Relaxed structures from a DFT study of the reaction GeH3Cl(g) → GeH3* + Cl* (dissociative adsorption; GeH3 goes to the Si rest atom and Cl to the Si adatom) at an adatom and the nearest rest atom (bare Si and bare Si) on clean Si(111)-2×2 with adatoms

They can include metastable forms and reference structures, such as a clean host or a free molecule. Learned potentials proposed many of the starting structures, and made any amorphous part.

A slab (ClGeH15Si99), relaxed in r2SCAN+rVV10 with the first 36 atoms held:
116
Lattice="13.3149 0 0 6.6575 11.5311 0 0 0 30" pbc="T T F"
H 0 0 6
H 6.657 0 6
H 3.329 1.922 6
H 9.986 1.922 6
H 6.658 3.844 6
H 13.315 3.844 6
H 3.329 5.766 6
H 9.986 5.766 6
H 6.657 7.687 6
H 13.315 7.687 6
H 9.986 9.609 6
H 16.644 9.609 6
Si 0 0 7.49
Si 6.657 0 7.49
Si 3.329 1.922 7.49
Si 9.986 1.922 7.49
Si 6.658 3.844 7.49
Si 13.315 3.844 7.49
Si 3.329 5.766 7.49
Si 9.986 5.766 7.49
Si 6.657 7.687 7.49
Si 13.315 7.687 7.49
Si 9.986 9.609 7.49
Si 16.644 9.609 7.49
Si 2.219 0 8.275
Si 8.877 0 8.275
Si 5.548 1.922 8.275
Si 12.205 1.922 8.275
Si 2.219 3.844 8.275
Si 8.877 3.844 8.275
Si 5.548 5.766 8.275
Si 12.205 5.766 8.275
Si 8.877 7.687 8.275
Si 15.534 7.687 8.275
Si 5.548 9.609 8.275
Si 12.205 9.609 8.275
Si 2.215 0.007 10.637
Si 5.548 1.921 10.589
Si 12.212 1.922 10.636
Si 2.215 3.837 10.637
Si 8.872 3.85 10.637
Si 5.556 5.766 10.637
Si 12.205 5.765 10.589
Si 8.873 7.682 10.636
Si 15.53 7.695 10.637
Si 5.548 9.61 10.589
Si 12.213 9.609 10.637
Si 15.53 11.525 10.637
Si 4.45 0.02 11.395
Si 7.744 1.922 11.395
Si 4.451 3.822 11.392
Si 11.107 3.864 11.395
Si 14.401 5.765 11.393
Si 4.45 7.708 11.393
Si 11.107 7.667 11.394
Si 7.744 9.61 11.395
Si 17.765 11.511 11.394
Si 14.423 1.922 11.459
Si 7.768 5.767 11.46
Si 14.424 9.61 11.461
Si 4.476 0.066 13.749
Si 7.69 1.922 13.749
Si 4.477 3.776 13.744
Si 11.132 3.911 13.748
Si 14.347 5.766 13.746
Si 11.133 7.621 13.747
Si 4.476 7.755 13.746
Si 7.69 9.611 13.748
Si 17.792 11.465 13.747
Si 14.422 1.923 13.835
Si 7.768 5.769 13.835
Si 14.422 9.614 13.836
Si 9.986 1.921 14.176
Si 3.329 5.765 14.164
Si 9.986 9.609 14.175
Si 0.003 0.007 14.658
Si 3.318 1.922 14.652
Si 13.317 3.839 14.656
Si 6.663 3.853 14.652
Si 9.979 5.766 14.658
Si 6.66 7.683 14.656
Si 13.318 7.695 14.651
Si 16.635 9.61 14.652
Si 13.317 11.528 14.665
Si 3.332 5.761 16.438
Si 9.989 9.612 16.449
Si 9.984 1.923 16.45
Si 6.582 0.131 17.069
Si 3.473 1.925 17.051
Si 6.583 3.72 17.052
Si 13.24 3.973 17.059
Si 10.131 5.768 17.062
Si 13.24 7.565 17.051
Si 6.584 7.817 17.059
Si 16.787 9.612 17.053
Si 19.898 11.407 17.061
Si 15.591 7.59 17.55
Si 8.927 0.096 17.578
Si 12.094 1.923 17.574
Si 8.929 3.749 17.572
Si 2.273 3.938 17.566
Si 5.44 5.766 17.566
Si 8.932 7.785 17.574
Si 12.098 9.613 17.578
Si 8.933 11.438 17.571
Si 5.541 1.934 18.171
Si 12.208 5.772 18.176
Si 18.857 9.61 18.176
Si 3.33 5.765 18.842
Si 9.982 1.919 18.856
Si 9.99 9.612 18.855
H 14.678 8.861 19.768
Cl 13.464 11.295 20.942
Ge 14.59 9.465 21.165
H 15.958 9.846 21.703
H 13.81 8.574 22.117

A slab (ClGeH15Si99), relaxed in r2SCAN+rVV10 with the first 36 atoms held:
116
Lattice="13.3149 0 0 6.6575 11.5311 0 0 0 30" pbc="T T F"
H 0 0 6
H 6.657 0 6
H 3.329 1.922 6
H 9.986 1.922 6
H 6.658 3.844 6
H 13.315 3.844 6
H 3.329 5.766 6
H 9.986 5.766 6
H 6.657 7.687 6
H 13.315 7.687 6
H 9.986 9.609 6
H 16.644 9.609 6
Si 0 0 7.49
Si 6.657 0 7.49
Si 3.329 1.922 7.49
Si 9.986 1.922 7.49
Si 6.658 3.844 7.49
Si 13.315 3.844 7.49
Si 3.329 5.766 7.49
Si 9.986 5.766 7.49
Si 6.657 7.687 7.49
Si 13.315 7.687 7.49
Si 9.986 9.609 7.49
Si 16.644 9.609 7.49
Si 2.219 0 8.275
Si 8.877 0 8.275
Si 5.548 1.922 8.275
Si 12.205 1.922 8.275
Si 2.219 3.844 8.275
Si 8.877 3.844 8.275
Si 5.548 5.766 8.275
Si 12.205 5.766 8.275
Si 8.877 7.687 8.275
Si 15.534 7.687 8.275
Si 5.548 9.609 8.275
Si 12.205 9.609 8.275
Si 2.213 0.005 10.635
Si 5.549 1.922 10.586
Si 12.207 1.922 10.637
Si 15.527 3.84 10.637
Si 8.877 3.851 10.636
Si 5.555 5.77 10.636
Si 12.205 5.765 10.592
Si 8.875 7.684 10.638
Si 15.533 7.69 10.636
Si 5.548 9.61 10.591
Si 12.213 9.605 10.635
Si 15.535 11.523 10.636
Si 4.45 0.019 11.382
Si 7.746 1.922 11.383
Si 4.45 3.825 11.385
Si 11.109 3.865 11.402
Si 14.399 5.767 11.401
Si 11.108 7.665 11.401
Si 17.765 7.71 11.401
Si 7.743 9.609 11.398
Si 17.767 11.51 11.403
Si 14.421 1.921 11.451
Si 7.768 5.765 11.454
Si 14.427 9.606 11.452
Si 4.47 0.045 13.73
Si 7.719 1.917 13.731
Si 4.466 3.795 13.734
Si 14.402 1.92 13.825
Si 11.135 3.903 13.755
Si 7.778 5.779 13.83
Si 14.353 5.765 13.754
Si 11.134 7.619 13.755
Si 4.474 7.751 13.753
Si 7.694 9.607 13.751
Si 14.437 9.588 13.826
Si 17.791 11.466 13.757
Si 10 1.919 14.207
Si 16.641 5.773 14.201
Si 9.982 9.597 14.196
Si 3.316 1.919 14.589
Si 6.664 3.846 14.598
Si 13.324 11.518 14.592
Si 0.005 0 14.666
Si 13.32 3.838 14.665
Si 9.983 5.762 14.665
Si 6.661 7.682 14.658
Si 13.319 7.69 14.666
Si 16.64 9.608 14.67
Si 9.999 1.912 16.485
Si 16.638 5.769 16.48
Si 9.989 9.593 16.476
Si 3.282 1.925 16.983
Si 6.691 3.888 16.998
Si 13.353 11.489 16.992
Si 13.241 3.949 17.066
Si 10.133 5.767 17.067
Si 13.263 7.552 17.069
Si 6.601 7.812 17.057
Si 16.785 9.595 17.073
Si 19.89 11.411 17.068
Si 5.552 1.921 17.459
Si 8.999 0.1 17.635
Si 12.09 1.915 17.601
Si 8.999 3.732 17.63
Si 15.573 3.988 17.622
Si 5.404 5.809 17.61
Si 15.6 7.579 17.6
Si 8.94 7.779 17.59
Si 12.073 9.56 17.615
Si 8.91 11.386 17.61
Si 12.211 5.756 18.165
Si 5.553 9.601 18.167
Si 10.028 1.913 19.026
Si 16.637 5.778 19.006
Si 9.981 9.595 18.958
Cl 5.394 1.799 19.883
H 6.498 4.573 20.053
Ge 6.632 3.353 20.942
H 8.003 2.712 21.023
H 5.877 3.439 22.255

A slab (ClGeH15Si99, net moment 2 μB), relaxed in r2SCAN+rVV10 with the first 36 atoms held:
116
Lattice="13.3149 0 0 6.6575 11.5311 0 0 0 30" pbc="T T F"
H 0 0 6
H 6.657 0 6
H 3.329 1.922 6
H 9.986 1.922 6
H 6.658 3.844 6
H 13.315 3.844 6
H 3.329 5.766 6
H 9.986 5.766 6
H 6.657 7.687 6
H 13.315 7.687 6
H 9.986 9.609 6
H 16.644 9.609 6
Si 0 0 7.49
Si 6.657 0 7.49
Si 3.329 1.922 7.49
Si 9.986 1.922 7.49
Si 6.658 3.844 7.49
Si 13.315 3.844 7.49
Si 3.329 5.766 7.49
Si 9.986 5.766 7.49
Si 6.657 7.687 7.49
Si 13.315 7.687 7.49
Si 9.986 9.609 7.49
Si 16.644 9.609 7.49
Si 2.219 0 8.275
Si 8.877 0 8.275
Si 5.548 1.922 8.275
Si 12.205 1.922 8.275
Si 2.219 3.844 8.275
Si 8.877 3.844 8.275
Si 5.548 5.766 8.275
Si 12.205 5.766 8.275
Si 8.877 7.687 8.275
Si 15.534 7.687 8.275
Si 5.548 9.609 8.275
Si 12.205 9.609 8.275
Si 2.212 0.006 10.637
Si 5.548 1.923 10.586
Si 12.206 1.922 10.638
Si 15.526 3.841 10.637
Si 8.877 3.851 10.637
Si 5.553 5.77 10.637
Si 12.206 5.765 10.588
Si 8.875 7.683 10.639
Si 15.533 7.69 10.638
Si 5.547 9.609 10.588
Si 12.214 9.606 10.637
Si 15.535 11.523 10.637
Si 4.45 0.019 11.384
Si 7.744 1.921 11.385
Si 4.449 3.824 11.385
Si 11.11 3.868 11.401
Si 14.396 5.768 11.402
Si 4.452 7.712 11.401
Si 11.109 7.665 11.399
Si 7.742 9.609 11.398
Si 17.769 11.507 11.403
Si 14.42 1.923 11.452
Si 7.767 5.765 11.454
Si 14.427 9.607 11.455
Si 4.47 0.054 13.738
Si 7.719 1.923 13.733
Si 4.463 3.803 13.732
Si 14.395 1.924 13.826
Si 11.135 3.904 13.751
Si 7.777 5.783 13.83
Si 14.351 5.762 13.753
Si 11.138 7.617 13.756
Si 17.784 7.752 13.752
Si 7.685 9.611 13.755
Si 14.439 9.587 13.83
Si 17.785 11.466 13.754
Si 9.999 1.921 14.212
Si 16.637 5.776 14.211
Si 9.981 9.601 14.176
Si 3.309 1.928 14.59
Si 6.662 3.851 14.6
Si 13.329 11.52 14.599
Si 13.314 0.004 14.669
Si 13.316 3.842 14.675
Si 9.982 5.761 14.665
Si 6.655 7.683 14.664
Si 13.319 7.689 14.672
Si 16.64 9.609 14.678
Si 9.998 1.917 16.482
Si 16.625 5.778 16.482
Si 9.976 9.593 16.458
Si 3.275 1.947 16.988
Si 6.688 3.902 17
Si 13.36 11.501 17.002
Si 13.237 3.95 17.075
Si 10.131 5.758 17.069
Si 13.271 7.545 17.079
Si 6.578 7.813 17.066
Si 16.774 9.593 17.078
Si 19.869 11.422 17.074
Si 5.548 1.932 17.476
Si 9.008 0.117 17.645
Si 12.065 1.927 17.629
Si 8.997 3.717 17.637
Si 15.57 4.014 17.643
Si 5.377 5.811 17.624
Si 15.609 7.566 17.639
Si 8.922 7.768 17.574
Si 12.076 9.564 17.596
Si 8.901 11.398 17.592
Si 12.206 5.758 18.176
Si 18.857 9.608 18.177
Si 9.975 9.594 18.888
Si 10.015 1.917 19.065
Si 16.638 5.775 19.066
Cl 5.389 1.831 19.859
H 6.497 4.608 20.044
Ge 6.632 3.386 20.93
H 7.998 2.733 21.011
H 5.86 3.456 22.234

A slab (ClGeH15Si99), relaxed in r2SCAN+rVV10 with the first 36 atoms held:
116
Lattice="13.3149 0 0 6.6575 11.5311 0 0 0 30" pbc="T T F"
H 0 0 6
H 6.657 0 6
H 3.329 1.922 6
H 9.986 1.922 6
H 6.658 3.844 6
H 13.315 3.844 6
H 3.329 5.766 6
H 9.986 5.766 6
H 6.657 7.687 6
H 13.315 7.687 6
H 9.986 9.609 6
H 16.644 9.609 6
Si 0 0 7.49
Si 6.657 0 7.49
Si 3.329 1.922 7.49
Si 9.986 1.922 7.49
Si 6.658 3.844 7.49
Si 13.315 3.844 7.49
Si 3.329 5.766 7.49
Si 9.986 5.766 7.49
Si 6.657 7.687 7.49
Si 13.315 7.687 7.49
Si 9.986 9.609 7.49
Si 16.644 9.609 7.49
Si 2.219 0 8.275
Si 8.877 0 8.275
Si 5.548 1.922 8.275
Si 12.205 1.922 8.275
Si 2.219 3.844 8.275
Si 8.877 3.844 8.275
Si 5.548 5.766 8.275
Si 12.205 5.766 8.275
Si 8.877 7.687 8.275
Si 15.534 7.687 8.275
Si 5.548 9.609 8.275
Si 12.205 9.609 8.275
Si 2.215 0.007 10.637
Si 5.547 1.921 10.588
Si 12.213 1.922 10.637
Si 8.873 3.85 10.636
Si 15.529 3.837 10.637
Si 5.555 5.766 10.637
Si 12.206 5.766 10.588
Si 8.873 7.682 10.637
Si 15.53 7.694 10.637
Si 5.548 9.608 10.588
Si 12.213 9.61 10.637
Si 15.531 11.524 10.636
Si 4.45 0.021 11.395
Si 7.742 1.921 11.392
Si 4.448 3.823 11.392
Si 11.109 3.866 11.392
Si 14.401 5.766 11.396
Si 4.449 7.708 11.395
Si 11.108 7.667 11.395
Si 7.743 9.61 11.396
Si 17.766 11.508 11.392
Si 1.109 1.922 11.461
Si 7.767 5.766 11.458
Si 14.424 9.609 11.461
Si 4.476 0.067 13.749
Si 7.693 1.921 13.743
Si 4.475 3.777 13.744
Si 11.134 3.91 13.743
Si 11.134 7.621 13.748
Si 17.789 7.756 13.75
Si 7.69 9.611 13.75
Si 17.792 11.464 13.744
Si 14.423 1.923 13.838
Si 7.767 5.767 13.832
Si 14.347 5.766 13.751
Si 14.423 9.61 13.837
Si 9.99 1.921 14.169
Si 3.329 5.765 14.174
Si 9.986 9.609 14.174
Si 6.661 3.85 14.644
Si 13.316 0.008 14.659
Si 3.32 1.922 14.658
Si 13.316 3.837 14.659
Si 9.978 5.765 14.653
Si 6.66 7.681 14.655
Si 13.318 7.694 14.659
Si 16.635 9.611 14.659
Si 13.319 11.526 14.657
Si 9.985 1.918 16.435
Si 16.639 5.771 16.45
Si 9.982 9.615 16.449
Si 6.584 3.72 17.039
Si 6.586 0.127 17.059
Si 3.473 1.927 17.061
Si 13.236 3.971 17.063
Si 10.128 5.766 17.054
Si 13.236 7.562 17.062
Si 6.583 7.817 17.058
Si 16.787 9.617 17.063
Si 19.895 11.409 17.063
Si 8.931 0.105 17.582
Si 12.084 1.924 17.574
Si 8.931 3.743 17.558
Si 15.585 3.941 17.573
Si 5.439 5.766 17.568
Si 15.586 7.598 17.572
Si 8.929 7.783 17.571
Si 12.094 9.612 17.574
Si 8.928 11.44 17.574
Si 5.553 1.93 18.167
Si 12.196 5.766 18.18
Si 18.861 9.609 18.178
Si 9.958 1.932 18.853
Si 16.64 5.767 18.853
Si 9.985 9.611 18.853
H 7.524 4.518 20.004
Ge 7.177 3.956 21.377
H 5.735 3.508 21.501
Cl 8.398 2.17 21.606
H 7.616 4.876 22.505
